1. Ti [P6$_{3}$/mmc, hexagonal], migration of the He interstitial, at the energy maximum along the (001) in-plane migration path, He 3-fold coordinated by Ti: r2SCAN d$_{min}$(He-Ti) 1.90 angstrom, He offset from the nearest ideal Ti position 1.70 angstrom, He jump distance 1.82 angstrom